| Compound | System | Method | CQ(⁶⁹Ga) [MHz] | ηQ | net unpaired spin inside the atomic Voronoi polyhedron [electrons] | s-projected spin magnetization within the atom's PAW sphere [electrons] | Site-projected net spin of p character (PAW sphere) [electrons] | d contribution to the site's PAW-sphere spin magnetisation [electrons] |
|---|---|---|---|---|---|---|---|---|
| β-Ga₂O₃ | manganese dopant on a gallium site (Mn_Ga), charge -1, spin 5/2, on the Ga site with 6 O at a mean 2.00 Å, about Cs symmetry, nucleus: Ga with 4 O at 1.80 to 1.87 Å, 3.27 Å from the atom with the most spin, mean of 2 alike | hybrid DFT (HSE06) | -19.8 | 0.61 | 0.004 | 0.001 | 0.002 | 0.001 |